Computed values

SCAN run on Al3P2As (I-4m2) finished: directionally averaged hole effective mass (harmonic mean) = 0.328 m_0
r²SCAN+D3(BJ) run on yttrium hafnium tantalum oxide YHf2TaO8 (I-4m2) (remark: doubtful) finished: directionally averaged hole effective mass (harmonic mean) = 2.405 m_0
LAK run on NaScGeBr3Cl3 (P1) finished: directionally averaged hole effective mass (harmonic mean) = 1.304 m_0
LDA run on InGa2P2As (I-4m2) finished: directionally averaged hole effective mass (harmonic mean) = 0.129 m_0
optB88-vdW run on K2NaLiTeSe (I2_12_12_1) (remark: doubtful: the cell isn't fully relaxed) finished: directionally averaged hole effective mass (harmonic mean) = 0.702 m_0
PBEsol run on Sr3NF3 (P2_1/m) (remark: doubtful) finished: directionally averaged hole effective mass (harmonic mean) = 4.452 m_0
r²SCAN+D3(BJ) run on ZrTeSe4 (C2/m) finished: directionally averaged hole effective mass (harmonic mean) = 0.179 m_0
PBEsol run on Al5Sb3Se3 (Pmm2) finished: directionally averaged hole effective mass (harmonic mean) = 0.264 m_0, isotropic shear modulus μ (Hill approximation) = 18.53 GPa, Hill Young's modulus EH = 47.23 GPa, isotropic Poisson ratio (VRH) = 0.274, longitudinal sound speed in the polycrystalline material = 3.873 km/s
r2SCAN run on ZrSn3S7Se (R3m) finished: directionally averaged hole effective mass (harmonic mean) = 1.029 m_0
r2SCAN run on francium rubidium titanium chloride FrRbTiCl6 (F-43m) (remark: doubtful) finished: directionally averaged hole effective mass (harmonic mean) = 2.135 m_0
LAK run on Pb3Sn3S2Se4 (P-3m1) (remark: doubtful: the gap is so narrow that the bands may be inverted) finished: directionally averaged hole effective mass (harmonic mean) = 0.122 m_0
PBEsol run on Fr2Se3 (Cmc21) finished: directionally averaged hole effective mass (harmonic mean) = 1.811 m_0, isotropic shear modulus μ (Hill approximation) = 6.34 GPa, Hill Young's modulus EH = 16.04 GPa, isotropic Poisson ratio (VRH) = 0.265, longitudinal sound speed in the polycrystalline material = 1.812 km/s, transverse wave speed cT in a polycrystalline solid = 1.025 km/s
TASK run on sodium silver platinum bromide NaAgPtBr6 (P312) (remark: doubtful) finished: directionally averaged hole effective mass (harmonic mean) = 2.154 m_0
r²SCAN+rVV10 run on Sn2Ge2SSe3 (Pm) finished: directionally averaged hole effective mass (harmonic mean) = 0.432 m_0
OFR2 run on sodium mercury aluminum sulfide NaHg2AlS4 (I-42m) finished: directionally averaged hole effective mass (harmonic mean) = 0.652 m_0
LDA run on Sn3SbO4F3 (R3) finished: directionally averaged hole effective mass (harmonic mean) = 1.960 m_0
r2SCAN run on rubidium potassium magnesium oxide RbKMgO2 (I4mm) (remark: doubtful) finished: directionally averaged hole effective mass (harmonic mean) = 2.020 m_0
PBEsol run on cesium rubidium sulfide CsRbS (P4_2/mmc) finished: directionally averaged hole effective mass (harmonic mean) = 1.885 m_0, isotropic shear modulus μ (Hill approximation) = 6.46 GPa, Hill Young's modulus EH = 17.14 GPa, C11 = 25.14 GPa, C12 = 14.14 GPa
r²SCAN+D3(BJ) run on Na2PtI4Br2 (P-1) finished: directionally averaged hole effective mass (harmonic mean) = 0.699 m_0, highest phonon frequency at q = 0 for the cell used in the calculation = 214.8 1/cm, ΔE_mix vs. R-3 Na2PtI6 and R-3 Na2PtBr6 = 6.530 meV per atom
r2SCAN run on Pb4CdTe2Se3 (Cm) finished: directionally averaged hole effective mass (harmonic mean) = 0.356 m_0, highest phonon frequency at q = 0 for the cell used in the calculation = 139.7 1/cm
MN15-L run on Mg3BN3 (P4/mmm) (remark: doubtful) finished: directionally averaged hole effective mass (harmonic mean) = 0.887 m_0
PBEsol run on Na2In2S3Te (C2) finished: directionally averaged hole effective mass (harmonic mean) = 0.560 m_0, isotropic shear modulus μ (Hill approximation) = 7.84 GPa, Hill Young's modulus EH = 21.29 GPa, isotropic Poisson ratio (VRH) = 0.357, longitudinal sound speed in the polycrystalline material = 3.111 km/s
LDA run on magnesium cadmium zinc telluride Mg2Cd2ZnTe5 (R3m) finished: directionally averaged hole effective mass (harmonic mean) = 0.219 m_0
rMS-RPBEl run on LiPbSeI (R3m) finished: directionally averaged hole effective mass (harmonic mean) = 0.797 m_0